Computed values

r2SCAN meta-GGA predicts that Mn4AuS8 in F-43m has an Au 5d electron count per atom (filled states) of 9.4, a centroid of the occupied Au 5d PDOS (EF = 0) of -4.31 eV, a Mn 3d electron count per atom (filled states) of 5.2, a centroid of the occupied Mn 3d PDOS (EF = 0) of -3.94 eV, a S 3p electron count per atom (filled states) of 4.6 and a centroid of the occupied S 3p PDOS (EF = 0) of -3.79 eV.

r2SCAN+rVV10 gives CdPoI6 in C2/m a Cd 4d electron count per atom (filled states) of 10, an occupied Cd 4d band center relative to the valence band maximum of -7.89 eV, a Po 6p electron count per atom (filled states) of 3.1, an I 5p electron count per atom (filled states) of 5.3 and an occupied I 5p band center relative to the valence band maximum of -1.40 eV.

r2SCAN meta-GGA gives LaY2Ga in P4/mmm a La 5d electron count per atom (filled states) of 2.5, a centroid of the occupied La 5d PDOS (EF = 0) of -0.99 eV, a La 4f electron count per atom (filled states) of 0.1, a centroid of the occupied La 4f PDOS (EF = 0) of -0.65 eV, an Y 4d electron count per atom (filled states) of 2.0 and a centroid of the occupied Y 4d PDOS (EF = 0) of -1.44 eV.

r2SCAN+U predicts that Sr2Mn2O5 in Cmmm has a Mn 3d electron count per atom (filled states) of 5.0, an occupied Mn 3d band center relative to the valence band maximum of -4.07 eV, an O 2p electron count per atom (filled states) of 5.2 and an occupied O 2p band center relative to the valence band maximum of -3.02 eV.

r2SCAN meta-GGA gives PbSe2O5 in P21/c an O 2p electron count per atom (filled states) of 4.8 and an occupied O 2p band center relative to the valence band maximum of -2.84 eV.

r2SCAN meta-GGA predicts that Y3Rh2Si3 in Cmcm has an Y 4d electron count per atom (filled states) of 2.1, a centroid of the occupied Y 4d PDOS (EF = 0) of -2.48 eV, a Rh 4d electron count per atom (filled states) of 8.4, a centroid of the occupied Rh 4d PDOS (EF = 0) of -2.97 eV, a Si 3p electron count per atom (filled states) of 2.9 and a centroid of the occupied Si 3p PDOS (EF = 0) of -3.00 eV.

r2SCAN+U predicts that TlRa2Cu2CmO7 in Pmm2 has a Tl 6s electron count per atom (filled states) of 0.9, an occupied Tl 6s band center relative to the valence band maximum of -5.54 eV, a Tl 6p electron count per atom (filled states) of 0.8, an occupied Tl 6p band center relative to the valence band maximum of -2.78 eV, a Cu 3d electron count per atom (filled states) of 9.3 and an occupied Cu 3d band center relative to the valence band maximum of -4.52 eV.

r2SCAN meta-GGA predicts that Sc2NiPt9 in P4/mmm has a Sc 3d electron count per atom (filled states) of 1.9, a centroid of the occupied Sc 3d PDOS (EF = 0) of -3.18 eV, a Ni 3d electron count per atom (filled states) of 8.6, a centroid of the occupied Ni 3d PDOS (EF = 0) of -2.49 eV, a Pt 5d electron count per atom (filled states) of 9.0 and a centroid of the occupied Pt 5d PDOS (EF = 0) of -3.45 eV.